Computed values

GaN (wurtzite), Zn content 8.33% and Hf content 8.33% of cation sites, film orientation (0001), biaxial strain 0%, one Ga40Zn4Hf4N48 SQS, switching path: uniform, via layered hexagonal
functional: r²SCAN
remark: the same calculation in r2SCAN+rVV10 missed its lab check; real films switch at far lower fields
intrinsic E_c from the steepest slope of the path (forward): 36.8 MV/cm
intrinsic coercive field for backward switching, from the steepest slope of the energy path: 36.4 MV/cm

polar Pca2₁ phase of Hf0.25Zr0.75O2 with 6.25 cat.% Mg and compensating vacancies on 3.12% of O sites, 0 GPa, one Zr23Hf7Mg2O62 quasirandom supercell, spatially uniform +P to −P switching, tetragonal pathway
functional: r²SCAN+rVV10
remark: this method missed its lab check; real films switch at far lower fields
intrinsic E_c from the steepest slope of the path (forward): 7.8 MV/cm
intrinsic coercive field for backward switching, from the steepest slope of the energy path: 6.1 MV/cm

ZrO2 (Pca2₁) doped with Ce at 12.5% of the cation sublattice, (111) film, 0% biaxial strain, Zr28Ce4O64 SQS cell, homogeneous polarization switching via Pbcm with O crossing the cation planes
functional: r²SCAN+rVV10
remark: this method missed its lab check; real films switch at far lower fields
intrinsic E_c from the steepest slope of the path (forward): 12.9 MV/cm
intrinsic coercive field for backward switching, from the steepest slope of the energy path: 12.9 MV/cm

polar Pca2₁ HfO2 with cation-site fractions of 6.25% La and 6.25% Nb, ε = 0% (biaxial), (001) film, Hf28La2Nb2O64 SQS supercell, uniform P reversal, spacer and polar layers trading places
functional: PBEsol
remark: the same calculation in r2SCAN+rVV10 missed its lab check; real films switch at far lower fields
intrinsic E_c from the steepest slope of the path (forward): 14.3 MV/cm
intrinsic coercive field for backward switching, from the steepest slope of the energy path: 23.6 MV/cm

wurtzite AlN with Zn on 8.33% of the cation sites and Hf on 8.33% of the cation sites, (0001) film at +1% biaxial strain, one quasi-random Al40Zn4Hf4N48 cell, uniform polarization reversal through the layered hexagonal structure
functional: PBEsol
remark: the same calculation in r2SCAN+rVV10 missed its lab check; real films switch at far lower fields
intrinsic E_c from the steepest slope of the path (forward): 24.1 MV/cm
intrinsic coercive field for backward switching, from the steepest slope of the energy path: 24.1 MV/cm

polar Pca2₁ phase of HfO2 with 6.25 cat.% Er and compensating vacancies on 1.56% of O sites, ε = +2% (biaxial), (001) film, Hf30Er2O63 SQS supercell, uniform P reversal, spacer and polar layers trading places
functional: PBEsol
remark: the same calculation in r2SCAN+rVV10 missed its lab check; probably an upper bound; real films switch at far lower fields
intrinsic E_c from the steepest slope of the path (forward): 31.4 MV/cm
intrinsic coercive field for backward switching, from the steepest slope of the energy path: 35.4 MV/cm

Pca2₁ Hf0.5Zr0.5O2:C (1.56% anion-site substitution, 1.56% of O sites vacant for charge compensation), no applied stress, one quasirandom Hf16Zr16CO62 supercell, single-domain homogeneous reversal, Pbcm-mediated, O crossing from one side of the cation planes to the other
functional: PBEsol
remark: the same calculation in r2SCAN+rVV10 missed its lab check; real films switch at far lower fields
intrinsic E_c from the steepest slope of the path (forward): 17.3 MV/cm
intrinsic coercive field for backward switching, from the steepest slope of the energy path: 18.0 MV/cm

polar Pca2₁ phase of Hf0.5Zr0.5O2 with 3.12 cat.% Be and compensating vacancies on 1.56% of O sites, (111)-oriented film at -2% epitaxial strain, biaxial, one Zr16Hf15BeO63 special quasirandom structure, uniform switching through the t-phase
functional: r²SCAN+rVV10
remark: this method missed its lab check; the tetragonal structure is distorted; real films switch at far lower fields
intrinsic E_c from the steepest slope of the path (forward): 14.5 MV/cm
intrinsic coercive field for backward switching, from the steepest slope of the energy path: 7.5 MV/cm

Sc/H co-substituted polar orthorhombic Hf0.5Zr0.5O2, Sc at 3.12% of the cation sublattice and H at 1.56% of the anion sublattice, σ = 0, one Zr16Hf15ScO63H SQS supercell, coherent polarization reversal with polar/spacer layer exchange
functional: PBEsol
remark: the same calculation in r2SCAN+rVV10 missed its lab check; another path to the same state is lower; real films switch at far lower fields
intrinsic E_c from the steepest slope of the path (forward): 17.4 MV/cm
intrinsic coercive field for backward switching, from the steepest slope of the energy path: 16.3 MV/cm

GaN (wurtzite), Sr content 8.33% and Si content 8.33% of cation sites, zero stress, single Ga40Sr4Si4N48 SQS, homogeneous polarization switching via the nonpolar h-BN-like phase
functional: LDA
remark: the same calculation in r2SCAN+rVV10 missed its lab check; real films switch at far lower fields
intrinsic E_c from the steepest slope of the path (forward): 45.2 MV/cm
intrinsic coercive field for backward switching, from the steepest slope of the energy path: 47.2 MV/cm

orthorhombic Pca2₁ ZrO2, (011) orientation, +1% biaxial strain, uniform P reversal, +P → tetragonal → -P
functional: r²SCAN+rVV10
remark: this method missed its lab check; real films switch at far lower fields
intrinsic E_c from the steepest slope of the path (forward): 10.5 MV/cm
intrinsic coercive field for backward switching, from the steepest slope of the energy path: 10.5 MV/cm

polar orthorhombic (Pca21) ZrO2 with Ba on 3.12% of the cation sites and Nb on 6.25% of the cation sites, stress-free, one quasi-random Zr29Nb2BaO64 cell, uniform polarization reversal with the polar and spacer layers swapping roles
functional: r²SCAN
remark: the same calculation in r2SCAN+rVV10 missed its lab check; real films switch at far lower fields
intrinsic E_c from the steepest slope of the path (forward): 7.9 MV/cm
intrinsic coercive field for backward switching, from the steepest slope of the energy path: 7.3 MV/cm

wurtzite ZnO with Si on 4.17% of the cation sites and compensating vacancies on 4.17% of the cation sites, stress-free, one quasi-random Zn44Si2O48 cell, uniform polarization reversal through the layered hexagonal structure
functional: LDA
remark: the same calculation in r2SCAN+rVV10 missed its lab check; real films switch at far lower fields
intrinsic E_c from the steepest slope of the path (forward): 19.2 MV/cm
intrinsic coercive field for backward switching, from the steepest slope of the energy path: 19.1 MV/cm

polar orthorhombic (Pca21) Hf0.5Zr0.5O2 with uncompensated vacancies on 3.12% of the O sites, (111) film at +2% biaxial strain, one quasi-random Hf16Zr16O62 cell, uniform polarization reversal with the polar and spacer layers swapping roles
functional: r²SCAN
remark: the same calculation in r2SCAN+rVV10 missed its lab check; another path to the same state is lower; real films switch at far lower fields
intrinsic E_c from the steepest slope of the path (forward): 12.8 MV/cm
intrinsic coercive field for backward switching, from the steepest slope of the energy path: 11.1 MV/cm

HfO2 (Pca2₁) doped with Ti at 12.5% of the cation sublattice, ε = +2% (biaxial), (001) film, Hf28Ti4O64 SQS supercell, uniform P reversal, spacer and polar layers trading places
functional: LDA
remark: the same calculation in r2SCAN+rVV10 missed its lab check; real films switch at far lower fields
intrinsic E_c from the steepest slope of the path (forward): 39.2 MV/cm
intrinsic coercive field for backward switching, from the steepest slope of the energy path: 32.6 MV/cm

polar Pca2₁ phase of HfO2 with 6.25 cat.% Gd and compensating vacancies on 1.56% of O sites, ε = -1% (biaxial), (001) film, Hf30Gd2O63 SQS supercell, uniform P reversal, spacer and polar layers trading places
functional: PBEsol
remark: the same calculation in r2SCAN+rVV10 missed its lab check; real films switch at far lower fields
intrinsic E_c from the steepest slope of the path (forward): 14.0 MV/cm
intrinsic coercive field for backward switching, from the steepest slope of the energy path: 9.3 MV/cm

polar Pca2₁ phase of HfO2 with 3.12 cat.% Sr and compensating vacancies on 1.56% of O sites, (001) film, +2% biaxial strain, Hf31SrO63 SQS cell, homogeneous polarization switching via Pbcm with O crossing the cation planes
functional: LDA
remark: the same calculation in r2SCAN+rVV10 missed its lab check; real films switch at far lower fields
intrinsic E_c from the steepest slope of the path (forward): 17.5 MV/cm
intrinsic coercive field for backward switching, from the steepest slope of the energy path: 17.4 MV/cm

polar orthorhombic (Pca21) Hf0.5Zr0.5O2 with Sn on 6.25% of the cation sites, (111) film at -2% biaxial strain, one quasi-random Hf15Zr15Sn2O64 cell, uniform polarization reversal with the polar and spacer layers swapping roles
functional: r²SCAN
remark: the same calculation in r2SCAN+rVV10 missed its lab check; real films switch at far lower fields
intrinsic E_c from the steepest slope of the path (forward): 9.9 MV/cm
intrinsic coercive field for backward switching, from the steepest slope of the energy path: 9.3 MV/cm

polar Pca2₁ HfO2 with cation-site fractions of 6.25% Al and 6.25% Ta, ε = 0% (biaxial), (001) film, Hf28Al2Ta2O64 SQS supercell, uniform P reversal, spacer and polar layers trading places
functional: PBEsol
remark: the same calculation in r2SCAN+rVV10 missed its lab check; real films switch at far lower fields
intrinsic E_c from the steepest slope of the path (forward): 22.7 MV/cm
intrinsic coercive field for backward switching, from the steepest slope of the energy path: 22.4 MV/cm

AlN (wurtzite), Ga content 16.7% and La content 16.7% of cation sites, zero stress, single Al32Ga8La8N48 SQS, homogeneous polarization switching via the nonpolar h-BN-like phase
functional: LDA
remark: the same calculation in r2SCAN+rVV10 missed its lab check; real films switch at far lower fields
intrinsic E_c from the steepest slope of the path (forward): 38.5 MV/cm
intrinsic coercive field for backward switching, from the steepest slope of the energy path: 35.1 MV/cm

polar Pca2₁ ZrO2 with cation-site fractions of 3.12% Ca and 3.12% W, σ = 0, one Zr30CaWO64 SQS supercell, coherent polarization reversal with polar/spacer layer exchange
functional: r²SCAN+rVV10
remark: this method missed its lab check; real films switch at far lower fields
intrinsic E_c from the steepest slope of the path (forward): 8.8 MV/cm
intrinsic coercive field for backward switching, from the steepest slope of the energy path: 8.0 MV/cm

GaN (wurtzite), Mg content 16.7% and Zr content 16.7% of cation sites, film orientation (0001), biaxial strain -2%, one Ga32Mg8Zr8N48 SQS, switching path: uniform, via layered hexagonal
functional: r²SCAN+rVV10
remark: this method missed its lab check; real films switch at far lower fields
intrinsic E_c from the steepest slope of the path (forward): 35.2 MV/cm
intrinsic coercive field for backward switching, from the steepest slope of the energy path: 35.0 MV/cm

polar orthorhombic (Pca21) HfO2 with Ca on 6.25% of the cation sites and Nb on 12.5% of the cation sites, stress-free, one quasi-random Hf26Nb4Ca2O64 cell, uniform polarization reversal with the polar and spacer layers swapping roles
functional: r²SCAN+rVV10
remark: this method missed its lab check; another path to the same state is lower; real films switch at far lower fields
intrinsic E_c from the steepest slope of the path (forward): 11.9 MV/cm
intrinsic coercive field for backward switching, from the steepest slope of the energy path: 11.4 MV/cm

polar Pca2₁ phase of HfO2 with 6.25 cat.% Lu and compensating vacancies on 1.56% of O sites, (111)-oriented film at -2% epitaxial strain, biaxial, one Hf30Lu2O63 special quasirandom structure, uniform switching through the t-phase
functional: PBEsol
remark: the same calculation in r2SCAN+rVV10 missed its lab check; real films switch at far lower fields
intrinsic E_c from the steepest slope of the path (forward): 12.5 MV/cm
intrinsic coercive field for backward switching, from the steepest slope of the energy path: 11.6 MV/cm